Calculated properties

GGA-PBEsol gives RbGeCl3 in Cmcm a hole mass (harmonic mean over directions) of 0.502 m_e, a shear modulus (Hill average) of 12.34 GPa, a Young's modulus (Hill average) of 32.04 GPa, an energy relative to the R-3 structure of -0.05 meV/atom and a Poisson's ratio (Hill average) of 0.298. PBEsol+SOC gives tetragonal Ir5CuAl4 in P4/mmm, #123 a computed band gap of 0.00 eV. GGA-PBEsol gives hexagonal LuCl3 in P63/m, #176 (with the lattice vectors of NpCl3) a computed band gap of 4.30 eV. TM gives cubic Mn7Si in Fm-3m, #225 (remark: doubtful) a computed band gap of 0.00 eV. PBEsol+DMFT gives tetragonal FeCo4In5 in P4/mmm, #123 a largest lasting moment of a d shell in the paramagnet of 1.789 μB, a largest instantaneous moment of a d shell of 2.270 μB and a mass enhancement of the quasiparticles of 2.825. GGA-PBEsol predicts that Nb2Co3NiSi4 in P-4m2 has a density of states within about 0.2 eV of the Fermi level of 0.570 states/eV per atom, a spin polarisation near the Fermi level of 5.27 %, a largest spin moment on one atom of 0.295 μB, a shear modulus (Hill average) of 103.2 GPa, a Young's modulus (Hill average) of 267.1 GPa and an elastic constant C11 of 321.9 GPa. PET-OMat-S (machine-learned potential) predicts that Hf3Sc3CoSb2 in P-62m has a lowest optical phonon at the zone centre (negative if imaginary) of 84.10 cm⁻¹. LC-ωPBE predicts that hexagonal LiSr2AgP2 in P-6m2, #187 has a volume of 22.3 Å³/atom. PET-OMat-S (machine-learned potential) predicts that tetragonal Co3NiCu2 in P4mm, #99 ((001) in-plane biaxial strain of +0.5%) has a volume of 11.2 Å³/atom. GGA-PBEsol predicts that monoclinic ordered Mg0.25Zn0.75O in Pm, #6 has a volume of 11.9 Å³/atom. HSE06@PBE predicts that orthorhombic ordered In0.5Al0.5P0.5As0.5 in Pmm2, #25 (-1.5% uniaxial deformation along [001]) has a computed band gap of 1.85 eV. r²SCANh predicts that rhombohedral LaIrH6 in R-3m, #166 has a computed band gap of 3.64 eV. PET-OMAD-S (machine-learned potential) gives monoclinic SrMoWS6 in C2/m, #12 a formation energy of -0.86 eV/atom. AM05 predicts that rhombohedral MgCdScN in R3m, #160 has a density of states within about 0.4 eV of the Fermi level of 0.592 states/eV per atom. PET-OMAD-S (machine-learned potential) predicts that rhombohedral ordered Cd0.6Zn0.4S0.2Te0.8 in R3m, #160 has a volume of 29.8 Å³/atom. DFT-LDA predicts that tetragonal AgIn3As2S2 in P-4m2, #115 (remark: without LO-TO splitting) has a highest zone-center phonon of 290 cm-1. GGA-PBEsol gives monoclinic ordered Ga0.6Al0.4As0.8Sb0.2 in Cm, #8 a volume of 23.9 Å³/atom. SG4 gives trigonal Ni7AuSn8 in P-3m1, #164 a computed band gap of 0.00 eV. DFT-LDA gives GeS2 in I-42d (+2% biaxial strain in the (100) plane, other dimensions held) an energy relative to the unstrained cell of 4.514 meV/atom and a mean in-plane stress, positive in tension of 1.587 GPa. MS-B86bl predicts that Ti6RuTeSe in P-6 has a density of states within about 0.4 eV of the Fermi level of 0.895 states/eV per atom. TM gives triclinic AuBiS in P1, #1 (remark: doubtful: the gap is so narrow that the bands may be crossed or inverted) a computed band gap of 0.03 eV. EAM (force field) predicts that orthorhombic Ti2Co3NiAl10 in Amm2, #38 (+0.8% uniaxial deformation along [010]) (remark: doubtful: it relaxed to a cell whose proportions differ from the given one's by over 8%) has a volume of 15.4 Å³/atom. r²SCAN predicts that MgAg2GeSe4 in Ama2 has a volume of 25.8 Å³/atom. r²SCAN predicts that CrCo2Ge Heusler alloy has a density of states within about 0.2 eV of the Fermi level of 0.479 states/eV per atom, a mean Fermi velocity of 2.784 10⁵ m/s, a spin polarisation near the Fermi level of 94.44 % and a largest spin moment on one atom of 2.306 μB. DFT-LDA gives rhombohedral AuInSe2 in R-3m, #166 a volume of 21.6 Å³/atom. PBEsol+DMFT gives monoclinic CrPd2 in P21/m, #11 (+2.4% biaxial strain in (001), no Poisson relaxation) a largest lasting moment of a d shell in the paramagnet of 4.204 μB and a largest instantaneous moment of a d shell of 4.314 μB. HSE gives tetragonal SrTlAlSe4 in P4/nbm, #125 a density of 5.084 g/cm³, a mean distance to the nearest neighbour of 2.566 Å, a lattice constant a of 7.870 Å, a lattice constant c of 6.696 Å and a mean distance from the Tl site to its 4 nearest neighbours of 2.675 Å. r²SCAN+rVV10 predicts that orthorhombic NbWRe2Te8 in Pmm2, #25 has a lattice constant a of 3.494 Å, a lattice constant b of 14.13 Å, a lattice constant c of 6.281 Å, a density of 8.943 g/cm³ and a mean distance to the nearest neighbour of 2.708 Å. PET-OMat-S (machine-learned potential) predicts that monoclinic Hg3S2Te in Cc, #9 (Cc-ordered) has an energy relative to the Imm2 order of -2.181 meV/atom. HISS predicts that cubic Lu2Ni2O7 in Fd-3m, #227 has an elastic constant C44 of 154.4 GPa, a Poisson's ratio (Hill average) of 0.250, a longitudinal speed of sound in a polycrystal of 7.110 km/s, a transverse speed of sound in a polycrystal of 4.107 km/s and an elastic Debye temperature of 627.3 K. GLLB-SC gives tetragonal CaC2 in I4/mmm, #139 ((110) in-plane biaxial strain of -3.6%) a hole mass (harmonic mean over directions) of 1.858 m_e. HSE gives Mg5ZrTa3 in C2/m (C2/m order with 43% unlike pairs) (remark: doubtful: it includes the strain energy of another functional's geometry) a formation energy of 0.12 eV/atom.